Computed values

| Compound | Space group | System | Functional | Result |
|---|---|---|---|---|
| LiMgBeH₅ | P1̄, No. 2 | - | DFT-r2SCAN | density ρ 1.01 g cm⁻³; E_compound − E_competing phases 9 meV atom⁻¹; cohesive energy Ec 2.61 eV atom⁻¹ |
| Ti₃W₂C₅ | R3̄m, No. 166 | non-spin-polarized | DFT-r2SCAN | density ρ 9.39 g cm⁻³; cohesive energy Ec 7.49 eV atom⁻¹; total density of states (TDOS) at EF 0.062 per eV per atom |
| Y3Pt5Al6 | Immm | - | a learned potential, at 300 K with vibrations, on a structure that the potential relaxed and DFT didn't | volume at 300 K from a machine-learned potential including vibrational effects 17.56 Å³/atom |
| Dy3SnC | Pm-3m | - | r2SCAN+rVV10 | density ρ 8.96 g cm⁻³; total density of states (TDOS) at EF 0.39 per eV per atom |
| quaternary Heusler CrFeCoAl | - | - | DFT-r2SCAN | ΔEf -0.11 eV atom⁻¹ |
| FeGeAs₂ | I4̄2d, No. 122 | - | DFT-PBE | max. atomic moment 2.48 μ_B; saturation magnetization 0.00 T; absolute spin polarisation at the Fermi level 0.0 %; E(lowest non-FM order) − E(FM) -147 meV per magnetic atom |
| Hf₉Re₄As | P6₃/mmc, No. 194 | - | DFT-r2SCAN | calculated energy band gap 0.00 eV |
| La₄Zr₃O₁₂ | R3, No. 146 | - | DFT-HSE06 | calculated Eg^dir 5.26 eV |
| Bi₂CoHfO₆ | Pc, No. 7 | - | r2SCAN+U | V/N 13.3 Å³/atom |
| TlMgScS₃ | P2/m, No. 10 | - | r2SCAN+rVV10 | compression modulus 64 GPa |
| GdFe₆Ga₆ | Immm, No. 71 | - | DFT-r2SCAN | ΔEf -0.27 eV atom⁻¹ |
| Cs₂TlGaTe₄ | I4̄2m, No. 121 | - | DFT-r2SCAN | net spin moment 0.00 μ_B/atom |
| Ta4MoSb2 | I4/mmm | - | DFT-r2SCAN | net spin moment 0.00 μ_B/atom |
| LuZrH₃ | R3̄m, No. 166 | - | DFT-r2SCAN | density ρ 7.80 g cm⁻³; E_compound − E_competing phases 64 meV atom⁻¹; cohesive energy Ec 3.99 eV atom⁻¹; total density of states (TDOS) at EF 0.33 per eV per atom |
| GdNi₂Si₂ | I4/mmm, No. 139 | - | DFT-r2SCAN | density ρ 7.33 g cm⁻³; cohesive energy Ec 5.37 eV atom⁻¹; total density of states (TDOS) at EF 0.62 per eV per atom |
| YScS3 | Fddd | - | DFT-r2SCAN | ΔEf -2.30 eV atom⁻¹ |